First-principles data

isolated ZnO(0001) slab of 2 cation planes built from the P6_3mc wurtzite phase, 2×2 supercell, 2 F⁻ adsorbed on the positive surface and as many H⁺ on the negative surface per 36 Å² cell / r2SCAN+rVV10 (remark: not checked against measurements; sensitive to the arrangement of H; the k-mesh can miss a band edge) / depth of the bulk conduction band minimum below the vacuum level of the positive polar face 5.64 eV / bulk-referenced electron affinity (negative polarization face) 4.00 eV
vacuum-separated Hf0.5Zr0.5O2 (111) slab containing 5 cation planes and constructed from the non-centrosymmetric orthorhombic structure (space group Pca2_1), polar c axis, alternating Hf and Zr planes, 1×2 supercell, 3 F⁻ adsorbed on the positive surface and 3 O replaced by F on the negative surface per 91 Å² cell / one-shot HSE06 on r2SCAN+rVV10 orbitals and geometries (remark: not checked against measurements; the k-mesh can miss a band edge) / depth of the bulk conduction band minimum below the vacuum level of the positive polar face 2.20 eV / bulk-referenced electron affinity (negative polarization face) 1.61 eV
free-standing α-PbO2-type (Pbcn) TiO2(110) slab with 2 cation layers, indices in the a, b, c = 4.5, 5.5, 4.9 Å setting, adsorbate-free / HSE06 on r2SCAN+rVV10 geometries (remark: not checked against measurements; the k-mesh can miss a band edge) / electron affinity from the bulk CBM, averaged over both surfaces 3.73 eV
t-ZrO2 (001) slab in vacuum (P42/nmc, 6 cation layers), Miller indices referred to a 3.6 × 3.6 × 5.2 Å cell, 2 HCl adsorbed per 26 Å² surface cell on each side / HSE06 on r2SCAN+rVV10 geometries (remark: not checked against measurements; sensitive to the arrangement of H; the k-mesh can miss a band edge) / electron affinity from the bulk CBM, averaged over both surfaces 4.28 eV
vacuum-separated HfO2 (101) slab containing 12 cation planes and constructed from the non-centrosymmetric orthorhombic structure (space group Pca2_1), polar axis: c, cell area: 36 Å², adsorbed H2O: 3 per face, H⁺ moved from positive to negative face: 1 / r2SCAN+rVV10 (remark: not checked against measurements; some molecules are loosely bound and turn easily; sensitive to the arrangement of H; the k-mesh can miss a band edge) / depth of the bulk conduction band minimum below the vacuum level of the positive polar face 2.05 eV / bulk-referenced electron affinity (negative polarization face) 0.87 eV
a free-standing (-201) film of 6 cation layers cut from β (C2/m) Ga2O3, indexed on a 12.2 × 3.0 × 5.8 Å cell, 2×1 cell, with 2 × (O replaced by NH) on each face per 45 Å² cell / r2SCAN+rVV10 (remark: not checked against measurements; sensitive to the arrangement of H; the k-mesh can miss a band edge) / electron affinity from the bulk CBM, averaged over both surfaces 4.04 eV
free-standing SnO2 in the rutile structure (P42/mnm, (101) slab, thickness = 6 cation layers), with 1 adsorbed HF per face in a 27 Å² surface unit cell / one-shot HSE06 on r2SCAN+rVV10 orbitals and geometries (remark: not checked against measurements; sensitive to the arrangement of H; a one-shot gap may be too wide; the k-mesh can miss a band edge) / electron affinity from the bulk CBM, averaged over both surfaces 6.41 eV
a free-standing (100) film of 9 cation layers cut from rock salt (Fm-3m) MgO, bare / r2SCAN+rVV10 (remark: not checked against measurements; the k-mesh can miss a band edge) / electron affinity from the bulk CBM, averaged over both surfaces -0.27 eV
a free-standing (01-11) film of 6 cation layers cut from hexagonal (P-3m1) La2O3, indexed on a 3.9 × 3.9 × 6.1 Å cell, at -2% biaxial strain, bare / one-shot HSE06 on r2SCAN+rVV10 orbitals and geometries (remark: not checked against measurements; the k-mesh can miss a band edge) / electron affinity from the bulk CBM, averaged over both surfaces 0.71 eV
unsupported (01-12) slab of corundum-type α-Al2O3 (space group R-3c) containing 5 cation layers, indices in the a, b, c = 4.8, 4.8, 13.0 Å setting, adsorbate-free / one-shot HSE06 on r2SCAN+rVV10 orbitals and geometries (remark: not checked against measurements; the k-mesh can miss a band edge) / E_vac − E_CBM(bulk) at the surface with the higher vacuum level 1.77 eV / bulk-based EA of the surface with the lower E_vac -0.09 eV
a free-standing (110) film of 9 cation layers cut from cubic (fluorite, Fm-3m) CeO2, bare / one-shot HSE06 on r2SCAN+rVV10 orbitals and geometries (remark: not checked against measurements; one-shot gaps come out too wide in this compound; the k-mesh can miss a band edge) / electron affinity from the bulk CBM, averaged over both surfaces 1.60 eV